Computed values

Q: What does r2SCANh give for ZnAl$_{31}$As$_{31}$Po (space group R3m)?
A: The energy above competing phases is 13 meV/atom.

Q: What does r2SCAN+rVV10 give for the (211) surface of ZrTaRu2 (space group Fm-3m)?
A: The surface energy is 2.6 J/m2.

Q: What does r2SCAN give for TaRe$_2$ (space group I4/mmm)?
A: The bulk modulus is 323 GPa.

Q: What does r2SCAN give for a neutral vacant oxygen site in ordered K$_{0.5}$Na$_{0.5}$BTeO$_5$ (space group Pna2$_1$) (O-rich)?
A: The formation energy is 1.9 eV.

Q: What does r2SCAN give for NaLa$_7$Bi$_7$IO$_{32}$ (space group P2)?
A: The volume is 15 Å³/atom.

Q: What does r2SCAN give for MgAl$_4$As$_4$Te (space group P2$_1$)?
A: The density is 3.76 g/cm³ and the cohesive energy is 3.64 eV/atom.

Task: estimate the r2SCAN result for the (001) surface of Mg3TaN4 (space group I4/mmm).
Answer: surface energy 0.9 J/m2

Q: What does r2SCAN+rVV10 give for Mg$_4$As$_2$O (space group R$\bar{3}$)?
A: The computed band gap is 1.1 eV.

Task: estimate the r2SCAN result for MnRhPo (space group F$\bar{4}$3m).
Answer: largest atomic moment 4.16 μB, magnetisation 0.78 T, size of the spin polarisation at Fermi level 44 % and lead of parallel spins over the best other order 62 meV per magnetic atom

Q: What does r2SCAN give for Pd3Pt2Be4 (space group I4/mmm)?
A: The magnetic moment is 0.0 μB/atom.

Q: What does r2SCAN give for Ta$_6$Au$_2$C$_3$ (space group P$\bar{3}$m1)?
A: The computed band gap is 0.0 eV.

Q: What does r2SCAN give for La$_2$ZnO$_4$ (space group I4/mmm)?
A: The volume is 15 Å³/atom.

Q: What does HSE06 give for Y$_2$O$_2$Se (space group I4/mmm)?
A: The computed least direct gap is 3.49 eV and the computed band gap with spin-orbit coupling is 2.99 eV.

Task: estimate the r2SCAN result for SrNb$_2$O$_6$ (space group P$\bar{3}$1m).
Answer: bulk modulus 102 GPa

Q: What does r2SCAN+rVV10 give for Tl2ThTe3 (space group P21/m)?
A: The formation energy is -0.9 eV/atom.

Task: estimate the r2SCAN result for V$_4$Mn$_3$Al (space group Im$\bar{3}$m).
Answer: magnetic moment 0.1 μB/atom